When MgCr2Al10 intermetallic in No. 63 is calculated with DFT (r2SCAN), the mean atoms-in-molecules (AIM) basin volume for Mg is 7.0 Å^3, the mean atoms-in-molecules (AIM) basin volume for Cr is 19.1 Å^3 and the mean atoms-in-molecules (AIM) basin volume for Al is 16.7 Å^3.
When As1 Pt1 S4 in No. 12 is calculated with r2SCAN+rVV10, the mean atoms-in-molecules (AIM) basin volume for Pt is 15.3 Å^3, the mean atoms-in-molecules (AIM) basin volume for As is 13.5 Å^3 and the mean atoms-in-molecules (AIM) basin volume for S is 22.7 Å^3.
When Ti2PtZn in I4/mmm is calculated with DFT (r2SCAN), the mean atoms-in-molecules (AIM) basin volume for Ti is 10.8 Å^3, the mean atoms-in-molecules (AIM) basin volume for Pt is 24.4 Å^3 and the mean atoms-in-molecules (AIM) basin volume for Zn is 15.4 Å^3.
When NbAgGa2 intermetallic in No. 123 is calculated with DFT (r2SCAN), the mean atoms-in-molecules (AIM) basin volume for Nb is 15.6 Å^3, the mean atoms-in-molecules (AIM) basin volume for Ag is 17.8 Å^3 and the mean atoms-in-molecules (AIM) basin volume for Ga is 15.6 Å^3.
When Sr3MgIn3 intermetallic in No. 12 is calculated with DFT (r2SCAN), the mean atoms-in-molecules (AIM) basin volume for Sr is 23.8 Å^3, the mean atoms-in-molecules (AIM) basin volume for Mg is 12.8 Å^3 and the mean atoms-in-molecules (AIM) basin volume for In is 51.4 Å^3.
We ran DFT (r2SCAN) on VNi15Si4 in P4/mmm and found that its mean atoms-in-molecules (AIM) basin volume for V is 8.9 Å^3, its mean atoms-in-molecules (AIM) basin volume for Ni is 10.5 Å^3 and its mean atoms-in-molecules (AIM) basin volume for Si is 10.8 Å^3.
When CH4LaNaO7P2 in No. 14 is calculated with r2SCAN+rVV10, the mean atoms-in-molecules (AIM) basin volume for Na is 8.5 Å^3, the mean atoms-in-molecules (AIM) basin volume for La is 18.1 Å^3, the mean atoms-in-molecules (AIM) basin volume for H is 3.6 Å^3, the mean atoms-in-molecules (AIM) basin volume for C is 12.3 Å^3, the mean atoms-in-molecules (AIM) basin volume for P is 3.3 Å^3 and the mean atoms-in-molecules (AIM) basin volume for O is 16.0 Å^3.
When ordered YGa1.5Al0.5 in No. 69 is calculated with DFT (r2SCAN), the mean atoms-in-molecules (AIM) basin volume for Y is 17.1 Å^3, the mean atoms-in-molecules (AIM) basin volume for Ga is 25.9 Å^3 and the mean atoms-in-molecules (AIM) basin volume for Al is 14.9 Å^3.
When C19H13ClF2N2O2 in P-1 is calculated with r2SCAN+rVV10, the mean atoms-in-molecules (AIM) basin volume for C is 9.8 Å^3, the mean atoms-in-molecules (AIM) basin volume for H is 5.9 Å^3, the mean atoms-in-molecules (AIM) basin volume for O is 14.8 Å^3, the mean atoms-in-molecules (AIM) basin volume for N is 15.3 Å^3, the mean atoms-in-molecules (AIM) basin volume for Cl is 29.4 Å^3 and the mean atoms-in-molecules (AIM) basin volume for F is 15.6 Å^3.
When O2 Sb3 Sr6 in No. 139 is calculated with r2SCAN+rVV10, the mean atoms-in-molecules (AIM) basin volume for Sr is 20.1 Å^3, the mean atoms-in-molecules (AIM) basin volume for Sb is 56.4 Å^3 and the mean atoms-in-molecules (AIM) basin volume for O is 18.7 Å^3.
We ran DFT (r2SCAN) on Sr2Pt4In3Ga in P-4m2 and found that its mean atoms-in-molecules (AIM) basin volume for Sr is 19.3 Å^3, its mean atoms-in-molecules (AIM) basin volume for Pt is 28.1 Å^3, its mean atoms-in-molecules (AIM) basin volume for In is 19.6 Å^3 and its mean atoms-in-molecules (AIM) basin volume for Ga is 17.5 Å^3.
When B2 P1 Ti5 in No. 140 is calculated with DFT (r2SCAN), the mean atoms-in-molecules (AIM) basin volume for Ti is 10.8 Å^3, the mean atoms-in-molecules (AIM) basin volume for B is 13.6 Å^3 and the mean atoms-in-molecules (AIM) basin volume for P is 22.0 Å^3.
We ran DFT (r2SCAN) on VAu5 intermetallic in No. 65 and found that its mean atoms-in-molecules (AIM) basin volume for V is 10.8 Å^3 and its mean atoms-in-molecules (AIM) basin volume for Au is 18.5 Å^3.
We ran DFT (r2SCAN) on ScFeRhIr intermetallic in No. 216 and found that its mean atoms-in-molecules (AIM) basin volume for Sc is 9.1 Å^3, its mean atoms-in-molecules (AIM) basin volume for Fe is 11.1 Å^3, its mean atoms-in-molecules (AIM) basin volume for Rh is 18.2 Å^3 and its mean atoms-in-molecules (AIM) basin volume for Ir is 21.5 Å^3.
When MoSb in P4/nmm is calculated with r2SCAN+rVV10, the mean atoms-in-molecules (AIM) basin volume for Mo is 16.1 Å^3 and the mean atoms-in-molecules (AIM) basin volume for Sb is 25.9 Å^3.
When PdO2 in P63mc is calculated with r2SCAN+rVV10, the mean atoms-in-molecules (AIM) basin volume for Pd is 11.3 Å^3 and the mean atoms-in-molecules (AIM) basin volume for O is 11.2 Å^3.
When TaMoFe intermetallic in No. 129 is calculated with DFT (r2SCAN), the mean atoms-in-molecules (AIM) basin volume for Ta is 15.1 Å^3, the mean atoms-in-molecules (AIM) basin volume for Mo is 16.4 Å^3 and the mean atoms-in-molecules (AIM) basin volume for Fe is 13.5 Å^3.
We ran DFT (r2SCAN) on K2NbO3F in I4mm and found that its mean atoms-in-molecules (AIM) basin volume for K is 18.7 Å^3, its mean atoms-in-molecules (AIM) basin volume for Nb is 9.1 Å^3, its mean atoms-in-molecules (AIM) basin volume for O is 14.8 Å^3 and its mean atoms-in-molecules (AIM) basin volume for F is 16.1 Å^3.
We ran DFT (r2SCAN) on Ag8Zn3In2 intermetallic in No. 10 and found that its mean atoms-in-molecules (AIM) basin volume for Ag is 18.7 Å^3, its mean atoms-in-molecules (AIM) basin volume for Zn is 14.4 Å^3 and its mean atoms-in-molecules (AIM) basin volume for In is 20.1 Å^3.
We ran r2SCAN+rVV10 on Si1 Te1 Ti1 in No. 129 and found that its mean atoms-in-molecules (AIM) basin volume for Ti is 10.6 Å^3, its mean atoms-in-molecules (AIM) basin volume for Si is 17.4 Å^3 and its mean atoms-in-molecules (AIM) basin volume for Te is 32.4 Å^3.
When TlGaF4 in C2/c is calculated with DFT (r2SCAN), the mean atoms-in-molecules (AIM) basin volume for Tl is 26.8 Å^3, the mean atoms-in-molecules (AIM) basin volume for Ga is 6.5 Å^3 and the mean atoms-in-molecules (AIM) basin volume for F is 13.4 Å^3.
When scandium manganese silicide (Sc2MnSi3) in No. 194 is calculated with DFT (r2SCAN), the mean atoms-in-molecules (AIM) basin volume for Sc is 11.2 Å^3, the mean atoms-in-molecules (AIM) basin volume for Mn is 13.7 Å^3 and the mean atoms-in-molecules (AIM) basin volume for Si is 18.2 Å^3.
When EuNiIn4 intermetallic in No. 63 is calculated with DFT (r2SCAN), the mean atoms-in-molecules (AIM) basin volume for Eu is 21.1 Å^3, the mean atoms-in-molecules (AIM) basin volume for Ni is 16.7 Å^3 and the mean atoms-in-molecules (AIM) basin volume for In is 24.6 Å^3.
We ran DFT (r2SCAN) on yttrium rhodium zinc antimonide (Y2Rh5Zn2Sb) in No. 127 and found that its mean atoms-in-molecules (AIM) basin volume for Y is 14.2 Å^3, its mean atoms-in-molecules (AIM) basin volume for Rh is 19.3 Å^3, its mean atoms-in-molecules (AIM) basin volume for Zn is 11.8 Å^3 and its mean atoms-in-molecules (AIM) basin volume for Sb is 19.4 Å^3.
We ran DFT (r2SCAN) on YZr3Al8 intermetallic in No. 156 and found that its mean atoms-in-molecules (AIM) basin volume for Y is 15.9 Å^3, its mean atoms-in-molecules (AIM) basin volume for Zr is 17.8 Å^3 and its mean atoms-in-molecules (AIM) basin volume for Al is 18.6 Å^3.
We ran DFT (r2SCAN) on Pt5AgGe in P4/mmm and found that its mean atoms-in-molecules (AIM) basin volume for Pt is 17.7 Å^3, its mean atoms-in-molecules (AIM) basin volume for Ag is 13.6 Å^3 and its mean atoms-in-molecules (AIM) basin volume for Ge is 10.9 Å^3.
When C3 K2 N4 O5 in No. 14 is calculated with DFT (r2SCAN), the mean atoms-in-molecules (AIM) basin volume for K is 20.2 Å^3, the mean atoms-in-molecules (AIM) basin volume for C is 7.1 Å^3, the mean atoms-in-molecules (AIM) basin volume for O is 16.2 Å^3 and the mean atoms-in-molecules (AIM) basin volume for N is 10.7 Å^3.
We ran r2SCAN+rVV10 on C12H5Cl2F4Hg2NO2 in No. 4 and found that its mean atoms-in-molecules (AIM) basin volume for F is 15.5 Å^3.
We ran DFT (r2SCAN) on Pt12Cu3Ga intermetallic in No. 123 and found that its mean atoms-in-molecules (AIM) basin volume for Pt is 16.1 Å^3, its mean atoms-in-molecules (AIM) basin volume for Cu is 9.9 Å^3 and its mean atoms-in-molecules (AIM) basin volume for Ga is 10.0 Å^3.
When K3CrNp3S8 in R-3m is calculated with r2SCAN+rVV10, the mean atoms-in-molecules (AIM) basin volume for K is 21.3 Å^3, the mean atoms-in-molecules (AIM) basin volume for Cr is 10.8 Å^3, the mean atoms-in-molecules (AIM) basin volume for Np is 20.2 Å^3 and the mean atoms-in-molecules (AIM) basin volume for S is 31.5 Å^3.
We ran r2SCAN+rVV10 on bismuth palladium indium sulfide (BiPdIn2S6) in No. 11 and found that its mean atoms-in-molecules (AIM) basin volume for Bi is 23.0 Å^3, its mean atoms-in-molecules (AIM) basin volume for Pd is 17.0 Å^3, its mean atoms-in-molecules (AIM) basin volume for In is 15.3 Å^3 and its mean atoms-in-molecules (AIM) basin volume for S is 27.0 Å^3.
We ran DFT (r2SCAN) on yttrium nickel boride (YNiB4) in No. 55 and found that its mean atoms-in-molecules (AIM) basin volume for Y is 12.3 Å^3, its mean atoms-in-molecules (AIM) basin volume for Ni is 10.2 Å^3 and its mean atoms-in-molecules (AIM) basin volume for B is 8.8 Å^3.